DFT results

[HSE06] ZrIrCoAl in F-43m, -1.2% biaxial strain in the (001) plane: lowest optical phonon at the zone centre (negative if imaginary) = 163.0 cm⁻¹
[PBEsol0] CaAg2SiTe4 in I-42m: computed smallest direct gap = 2.572 eV
[mBJ] Au2CdSiTe4 in I-42m, on the lattice of Au2ZnSiTe4: computed smallest direct gap = 0.323 eV
[r2SCAN] Ga2AsSb in P-4m2, +2.25% biaxial strain in the (001) plane: lowest optical phonon at the zone centre (negative if imaginary) = 61.59 cm⁻¹, mean lattice thermal conductivity at 300 K = 19.32 W/(m K), lattice thermal conductivity across the c axis at 300 K = 20.84 W/(m K), lattice thermal conductivity along the c axis at 300 K = 16.26 W/(m K), mean lattice thermal conductivity at 300 K with a single isotope of each element = 19.70 W/(m K)